Simulation summary

[r2SCAN+rVV10] P42/nmc tetragonal modification of HfO2, clamped to the polar phase's (001) plane at -3% biaxial strain, in its own lowest orientation: mean Bader charge of Hf = 2.73 e, mean Bader charge of O = -1.37 e
[r2SCAN+rVV10] P42/nmc tetragonal modification of Hf0.5Zr0.5O2, clamped to the polar phase's (001) plane at 0% biaxial strain, in its own lowest orientation, one quasi-random Hf16Zr16O64 cell: mean Bader charge of Hf = 2.74 e, mean Bader charge of Zr = 2.70 e, mean Bader charge of O = -1.36 e